Calculated properties

We ran HSE06 on Sc on Hf's site next to Si on Hf's site in monoclinic HfO2 (P21/c) (remark: the host may rearrange around Sc_Hf(+1)) and found that its binding energy (positive if they attract) (Fermi level at the host's own trapped hole's level) is 0.42 eV.
When C on Si's site next to C on Si's site in beta-Si3N4 (P63/m) is calculated with r2SCAN, the binding energy (positive if they attract) (C_Si(0) + C_Si(+1) → C_Si–C_Si(+1)) is 0.72 eV, the binding energy (positive if they attract) (C_Si(0) + C_Si(0) → C_Si–C_Si(0)) is 0.04 eV and the binding energy (positive if they attract) (C_Si(-2) + C_Si(0) → C_Si–C_Si(-2)) is 1.99 eV.
When substitutional In next to Na at an interstitial site in c-silicon is calculated with HSE06, the binding energy (positive if they attract) (Fermi level at the valence band's top) is 0.54 eV, the binding energy (positive if they attract) (Fermi level at mid-gap) is 0.67 eV, the binding energy (positive if they attract) (Fermi level at the conduction band's bottom) is 0.67 eV and the binding energy (positive if they attract) (between neutral defects) is 1.68 eV.
We ran HSE06 on Ge on Zr's site next to interstitial F in monoclinic ZrO2 (P21/c) (remark: Ge_Zr–F_i can rearrange into a lower defect; the host may rearrange around F_i(0); F_i can rearrange into a lower defect) and found that its binding energy (positive if they attract) (Ge_Zr(0) + F_i(0) → Ge_Zr–F_i(0)) is 0.58 eV.
When Al on Ga's site next to N on O's site in InGaZnO4 (P2/m) (an ordered alloy) is calculated with PBE0 (remark: the host may rearrange around N_O(+2)), the binding energy (positive if they attract) (Al_Ga(0) + N_O(+2) → Al_Ga–N_O(+2)) is 0.35 eV.
When substitutional Ca on the Al site next to substitutional Zr on the Al site in wurtzite aluminum nitride is calculated with r2SCAN, the binding energy (positive if they attract) (Ca_Al(+1) + Zr_Al(+1) → Ca_Al–Zr_Al(+2)) is -0.13 eV, the binding energy (positive if they attract) (Ca_Al(0) + Zr_Al(+1) → Ca_Al–Zr_Al(+1)) is 0.23 eV, the binding energy (positive if they attract) (Ca_Al(-1) + Zr_Al(+1) → Ca_Al–Zr_Al(0)) is 0.61 eV and the binding energy (positive if they attract) (Ca_Al(-1) + Zr_Al(0) → Ca_Al–Zr_Al(-1)) is 0.15 eV.
We ran HSE06 on substitutional Ga on the Si site next to Na at an interstitial site in alpha-quartz silica (#154) and found that its binding energy (positive if they attract) (Ga_Si(0) + Na_i(+1) → Ga_Si–Na_i(+1)) is 0.37 eV and its binding energy (positive if they attract) (Ga_Si(-1) + Na_i(+1) → Ga_Si–Na_i(0)) is 1.24 eV.
We ran PBE0 on substitutional Mg on the Hf site next to substitutional Sr on the Hf site in HZO (HfZrO4) (#7) (long-range-ordered alloy) (remark: the host may rearrange around Mg_Hf–Sr_Hf(-2)) and found that its binding energy (positive if they attract) (Mg_Hf(-2) + Sr_Hf(0) → Mg_Hf–Sr_Hf(-2)) is 1.19 eV.
When Mg on Al's site next to a vacancy of Al in θ-Al2O3 (C2/m) is calculated with HSE06 (remark: Mg_Al–v_Al(-3) may not be converged; Mg_Al–v_Al can rearrange into a lower defect), the binding energy (positive if they attract) (Mg_Al(-1) + v_Al(-2) → Mg_Al–v_Al(-3)) is -0.54 eV.
We ran HSE06 on substitutional As on the Si site next to substitutional F on the C site in 4H-silicon carbide and found that its binding energy (positive if they attract) (As_Si(+1) + F_C(+1) → As_Si–F_C(+2)) is 0.99 eV, its binding energy (positive if they attract) (As_Si(+1) + F_C(0) → As_Si–F_C(+1)) is 1.88 eV and its binding energy (positive if they attract) (As_Si(+1) + F_C(-1) → As_Si–F_C(0)) is 2.46 eV.
When C on O's site next to a vacancy of O in β-Ga2O3 (C2/m) is calculated with HSE06, the binding energy (positive if they attract) (Fermi level at mid-gap) is -0.27 eV, the binding energy (positive if they attract) (Fermi level at the conduction band's bottom) is 0.68 eV and the binding energy (positive if they attract) (between neutral defects) is 0.49 eV.
We ran r2SCAN on substitutional Be on the Ga site next to substitutional Sn on the Ga site in α-gallium nitride and found that its binding energy (positive if they attract) (Be_Ga(-1) + Sn_Ga(+1) → Be_Ga–Sn_Ga(0)) is 0.55 eV.